tungsten telluride, sheet by LDA => electron affinity (EA) 3.84 eV
GaSe, sheet, two layers, turned 180°, Se over Se by revPBE+D3(BJ) => electron affinity (EA) 3.80 eV
MoTe2, sheet, two layers, turned 180°, Te over Te by HSE06@PBE => electron affinity (EA) 3.43 eV
WS2, sheet, two layers, parallel, S over S by PBE+D3(BJ) => electron affinity (EA) 3.82 eV
tin(IV) sulfide, sheet, two layers, parallel, S over S by LDA => electron affinity (EA) 5.60 eV
WSeTe, sheet, two layers, turned 180°, Te over W by PBE+D3(BJ) (remark: doubtful) => electron affinity (EA) 4.43 eV